Formula  Space group  Case  Method  Remark  Result  experiment
ZnCdGePbAs4  C2  -  HSE06  doubtful: it includes the strain energy of another functional's geometry  energy of mixing from Zn2GePbAs4 and Cd2GePbAs4 in the I-42m structure 1.847 meV/atom  -
silver indium selenide (AgInSe2)  R-3m, no. 166  substitutional Bi impurity at the Se site, 3.85% Bi-doped  optB88-vdW  -  density of states within about 0.4 eV of the Fermi level 0.320 states/eV per atom  -
barium titanate (BaTiO3)  C2/m, no. 12  (0 0 1) slab, 6.0 Å thin film  r2SCAN+D3(BJ)-ATM  -  electron affinity 1.73 eV  BaTiO3 (phase not stated): electron affinity = 3.82 eV (conduction band minimum relative to vacuum)
Pt6AgSn  P4/mmm, no. 123  substitutional Li impurity at the Ag site, 1 of 4 replaced  HSE06  -  substitution energy -1.79 eV  -
Ti6CSb2  Fm-3m, no. 225  (1 1 1) slab, 14.3 Å thin film  HSE06  -  calculated band gap 0.00 eV  -
thortveitite-type indium disilicate  -  substitutional Se impurity at the Si site, 1 of 6 replaced  HSE06  -  calculated widest gap near the Fermi level 3.774 eV; calculated gap between filled and empty levels 3.774 eV  -
AuZn5  P2_1/m, no. 11  (0 1 0) slab, 8.0 Å thin film  HSE06  doubtful: it includes the strain energy of another functional's geometry  surface energy 0.95 J/m2  -
Pd5Sn  R32, no. 155  substitutional Li impurity at the Pd site (next to 10 Pd and 2 Sn), 1 of 20 replaced  PBEsol  -  density of states within about 0.4 eV of the Fermi level 0.690 states/eV per atom  -
Co2PdNi2  -  (10-11) film, thickness: approx. 9 Å, indexing: ordered cell  AM05  -  density of states within about 0.2 eV of the Fermi level 1.365 states/eV per atom; spin polarisation near the Fermi level -71.20 %; largest spin moment on one atom 1.916 μB  -
CoPtNi2  P4mm, no. 99  (1 1 0) slab, 7.4 Å thin film  optB88-vdW  -  magnetic moment 0.86 μB/atom  -
Co21B6Sn2  Fm-3m, no. 225  -  PBEsol  -  formation energy -0.22 eV/atom  -
In4Al4N2AsP5  Imm2, no. 44  -  r²SCAN  -  formation energy -0.46 eV/atom  -
ZrCo3B2  R-3m, no. 166  substitutional Y impurity at the Zr site (site 1 of 2), 1 of 6 replaced  LDA  -  density of states within about 0.4 eV of the Fermi level 0.608 states/eV per atom  -
ditantalum nitride (Ta2N)  P-31m, no. 162  (11-20) slab, 5.3 Å thin film  HSE06  doubtful: it includes the strain energy of another functional's geometry  surface energy 3.49 J/m2  -
SrNbO3  I4/mcm, no. 140  neutral O-site vacancy (4-fold site), 40-atom supercell  TM  -  density of states within about 0.4 eV of the Fermi level 0.290 states/eV per atom  -
LaBiO3  R-3, no. 148  -  MS0  -  calculated band gap 3.09 eV  -
Ga2Al2PAs3  Cm, no. 8  neutral As-site vacancy (site 4 of 4), 32-atom supercell, elemental reference states  SevenNet-l3i5 (machine-learned potential)  -  formation energy 3.46 eV  -
Nb2CrFe3  R-3m, no. 166  -  RPA@PBEsol  doubtful: it includes the strain energy of another functional's geometry  formation energy -0.06 eV/atom  -
silver arsenate (Ag3AsO4)  P-43n, no. 218  substitutional Ta impurity at the As site, 1 of 4 replaced  r2SCAN+SOC  doubtful: the average over energy may be far from the value at the Fermi level itself, and can even change the other way  density of states within about 0.4 eV of the Fermi level 0.181 states/eV per atom  -
anticotunnite magnesium silicide  -  (0 0 1) slab, 12.0 Å thin film  HISS  -  work function 3.59 eV  -
Mg2Ga  P-62m  (10-10) surface, 18.7 Å film  r²SCAN  -  mean distance to the nearest neighbour 2.888 Å; distance between the film's outermost nuclei 17.18 Å; shortest distance between two atoms 2.784 Å  -
GaAl3Sb2As2  Amm2, no. 38  -  HSE06  -  density 4.346 g/cm³; mean distance to the nearest neighbour 2.534 Å; lattice constant a 4.189 Å; lattice constant b 8.375 Å; lattice constant c 11.85 Å; mean distance from Sb to its 4 nearest neighbours 2.629 Å  -
Hf5NbRu6  Immm  (001) surface, 20.3 Å film  r²SCAN  -  calculated band gap 0.00 eV  -
Cu2SnTe3  Imm2, no. 44  (1 0 0) slab, 8.6 Å thin film  LDA  -  density of states within about 0.2 eV of the Fermi level 0.613 states/eV per atom  -
ZrWN  P4/nmm, no. 129  -  r2SCAN+SOC  -  density of states within about 0.4 eV of the Fermi level 0.856 states/eV per atom  -
CeNi2Ge2  I4/mmm, no. 139  (1 0 0) slab, 6.1 Å thin film  PET-OMat-S (machine-learned potential)  -  surface energy 1.31 J/m2  -
Y2AuIn8  Cmmm, no. 65  substitutional Zr impurity at the Y site, 1 of 6 replaced  HSE06  doubtful: it includes the strain energy of another functional's geometry  substitution energy 1.32 eV  -
ullmannite nickel antimony sulfide  -  (0 0 1) slab, 8.8 Å thin film  PET-OMat-S (machine-learned potential)  -  surface energy 0.40 J/m2  -
Sc3CuAl2  P4/mmm, no. 123  (1 0 1) slab, 9.2 Å thin film  PBEsol  -  density of states within about 0.2 eV of the Fermi level 0.758 states/eV per atom  -
Hf3ZrSi8  Cm, no. 8  -  r²SCAN  -  volume 16.3 Å³/atom  -
W2O3I4  C2/m  -  rVV10  -  lowest optical phonon at the zone centre (negative if imaginary) 43.47 cm⁻¹  -
TaVN  P3m1, no. 156  (11-20) slab, 4.5 Å thin film  HSE06  -  calculated band gap 0.00 eV  -